BSG (Si₃₀B₈O₇₂, B:Si = 4:15), one He atom, at one cell's lowest site, centred 3.09 Å from the nearest atom of the undisturbed glass, closest contact He to O 3.10 Å, at rest
functional: r²SCAN+rVV10
remark: the glass is a bond-switching model
highest harmonic vibrational wavenumber of the guest in the rigid glass: 80 cm^-1

the reaction TaCl5* → TaCl4* + Cl* on Si-terminated TaSi2(10-12) precovered with 17.7 Ta per nm², 1.53 nm² cell
functional: r²SCAN+rVV10//rev-vdW-DF2
remark: the same calculation in rev-vdW-DF2 missed its lab check on clean surfaces' barriers; the surface itself rearranges; an adsorbed state may be short-lived; it may split as it lands; the layer has a lower arrangement that the search missed
E_a from the adsorbed reactant: 0.13 eV